Calculated properties

When BiLiO<sub>6</sub>Zr<sub>2</sub> (R3) is calculated with MACE-MPA-0 (machine-learned potential), the frequency of the lowest Γ-point optical mode (negative values denote imaginary frequencies) is 101.8 cm^-1.
We ran Tersoff (force field) on SiGe (P-3m1) (+2.4% biaxial strain in the (0001) plane, other dimensions held) and found that its frequency of the lowest Γ-point optical mode (negative values denote imaginary frequencies) is 83.45 cm^-1.
When magnesium antimonide (Mg<sub>3</sub>Sb<sub>2</sub>) (P-3m1) (-3% biaxial strain in the (10-10) plane, other dimensions held) is calculated with SevenNet-0+D3(BJ) (machine-learned potential), the frequency of the lowest Γ-point optical mode (negative values denote imaginary frequencies) is 81.82 cm^-1.
When CsInO<sub>2</sub> (P6<sub>3</sub>/mmc) (at 16 GPa) is calculated with DFT (PBEsol), the frequency of the lowest Γ-point optical mode (negative values denote imaginary frequencies) is 61.37 cm^-1, the direction-averaged optical dielectric constant is 4.704, the directionally averaged long-wavelength refractive index is 2.169 and the birefringence (n<sub>e</sub> − n<sub>o</sub>) is -0.049.